DFT results

crystal & symmetry & system & expt. & theory & remark & result \\
\hline
Na3Bi & - & (110) film, about 13 Å thick & - & PBEsol+D3(BJ)-ATM & - & work function Φ 3.48 eV \\
PtAsBr & P3m1 & sheet, 1 layer & - & PBE+D3(BJ) & - & average nearest-neighbor distance 2.547 Å; thickness excluding van der Waals radii 3.074 Å; lattice parameter along the a axis 3.590 Å \\
AlInO$_3$ & R3c & - & - & DFT (PBE) & - & lattice parameter along the a axis 5.199 Å; unit cell dimension c 13.52 Å; ρ 5.977 g cm⁻³; average nearest-neighbor distance 1.951 Å; minimum atomic pair distance r$_{min}$ 1.906 Å \\
BiInBr$_6$ & - & neutral missing Bi atom in a sheet, supercell of 32 atoms at an in-plane biaxial strain of +2.4%, chemical potentials of the pure elements & - & MACE-MPA-0 (machine-learned potential) & - & defect formation enthalpy ΔH$_f$ 4.26 eV \\
FeSi-type cobalt monosilicide & - & (001)-oriented surface, 4.4 Å slab & - & DFT (PBE) & - & average nearest-neighbor distance 2.293 Å; film thickness (nucleus to nucleus) 2.851 Å; minimum atomic pair distance r$_{min}$ 2.280 Å \\
TaVMo$_8$Ge$_3$Si$_3$ & C2 & - & - & DFT (PBE) & - & formation energy -0.30 eV/atom \\
YSc2N3 & I4/mmm & (110) surface, 6.9 Å film & - & PET-OMAD-S (machine-learned potential) & - & E$_{surf}$ 1.14 J/m² \\
MnCoAs & Pmm2 & (100)-oriented surface, 12.4 Å slab & - & DFT-LDA & - & work function Φ 4.21 eV \\
ordered Hf$_{0.25}$Zr$_{0.75}$Al$_3$ & Amm2 & - & - & SevenNet-0 (machine-learned potential) & - & formation energy -0.47 eV/atom \\
HfSnSi$_2$O$_8$ & I-4m2 & - & - & LAK & doubtful: it includes the strain energy of another functional's geometry & formation energy -2.97 eV/atom \\
NiGa$_2$S$_4$ (nickel gallium sulfide) & P-3m1 & freestanding sheet, 2 ML & - & r2SCAN+D3(BJ) & not the ground state & average nearest-neighbor distance 2.258 Å; thickness excluding van der Waals radii 20.81 Å; average interlayer distance d 11.99 Å \\
Ni$_3$Sn$_4$ & C2/m & (110)-oriented surface, 7.6 Å slab & - & DFT (PBEsol) & - & density of electronic states g(E) within roughly 0.2 eV on either side of the Fermi level 0.651 states/eV per atom \\
PdNiSi$_2$ & Pmn2$_1$ & (100)-oriented surface, 5.1 Å slab & - & PET-OMat-S (machine-learned potential) & - & E$_{surf}$ 1.29 J/m² \\
GeSiO4 & P21/c & (010) surface, 6.5 Å film & - & PBE+D3(BJ) & - & electron affinity χ 5.64 eV \\
MoNbS$_4$ & P-6m2 & neutral missing Mo atom, 24-site supercell & - & DFT-LDA & - & density of electronic states g(E) within roughly 0.4 eV on either side of the Fermi level 0.718 states/eV per atom \\
NaLiAl2O4 & Pc & Mg substituting for Li, 1 in 4 & - & DFT (PBE) & - & lattice parameter along the a axis 5.162 Å; unit cell dimension b 6.825 Å; unit cell dimension c 5.452 Å; average bond length at the dopant site (3 nearest neighbors) 2.073 Å; relative variation of the volume per atom 1.581 % \\
Cd3TeSSe & Cm, No. 8 & - & - & SCAN & - & m$_h$* (harmonic average over directions) 0.255 m_0 \\
RuRh & R-3m & (11-20)-oriented surface, 8.0 Å slab & - & DFT (PBE) & - & E$_{surf}$ 2.77 J/m² \\
Tl$_3$Cl$_2$I & P-6m2 & (11-20)-oriented surface, 9.2 Å slab & - & MACE-MPA-0 (machine-learned potential) & - & E$_{surf}$ 0.10 J/m² \\
ordered Al$_{0.6}$Ga$_{0.4}$N & R-3m & Si replacing Ga, 25% Si doping & - & DFT (PBEsol) & doubtful & total spin magnetic moment of the cell 0.407 Bohr magnetons; largest atomic spin magnetic moment 0.103 Bohr magnetons \\
beta-LiPb & Pm-3m & (110) surface, 12.4 Å film & - & r2SCAN meta-GGA & - & density of electronic states g(E) within roughly 0.2 eV on either side of the Fermi level 0.294 states/eV per atom \\
Sc$_2$Pb & P6$_3$/mmc & (10-10)-oriented surface, 4.4 Å slab & - & DFT (PBE) & - & work function Φ 3.71 eV \\
Sn2GeN4 & P21/m & - & - & DFT (PBEsol) & - & volume 15.1 Å³ per atom \\
beta-silicon nitride & P6$_3$/m & (0001)-oriented surface, 5.9 Å slab & bulk Si3N4 (γ, spinel, Fd-3m): band gap 5.05 eV (direct) & DFT (PBEsol) & - & calculated bandgap 2.18 eV \\